Calculated properties

Task: estimate the DFT-r2SCAN result for La4Pt2CuAg5 (space group Fmm2) (remark: doubtful: the cell and its end members may not have kept one structure).
Answer: enthalpy of mixing ΔH_mix from the Pmm2 end members La₂PtCu₃ and La₂PtAg₃ 18.26 meV per atom

Q: What does rev-vdW-DF2 give for orthorhombic Ag₃Cu₃La₄Pt₂ (space group Fmm2) (remark: doubtful: it includes the strain energy of another functional's geometry)?
A: The enthalpy of mixing ΔH_mix from the Pmm2 end members La₂PtCu₃ and La₂PtAg₃ is 15.69 meV per atom.